Simulation summary

formula & symmetry & functional & result \\
\hline
Mg2Rh3Al9 & C2/c & r2SCAN & plasma frequency 3.38 eV; rms Fermi velocity 4.60 ×10⁵ m/s; resistivity times mean free path 21.9 ×10⁻¹⁶ Ω m²; lowest plasma frequency 2.35 eV; highest plasma frequency 3.89 eV; resistivity times mean free path along best axis 17.9 ×10⁻¹⁶ Ω m² \\
Ti5Si3 & P63/mcm & r2SCAN & interband ε2 (3 eV) 11; interband ε2 (5 eV) 8.2 \\
HfFeGe & P4/nmm & r2SCAN & magnetic moment 0.85 μB/atom \\
Ni3V2Se8 & Pbam & r2SCAN & mean Bader charge (Ni) 0.37 e; mean Bader charge (V) 1.40 e; mean Bader charge (Se) -0.49 e \\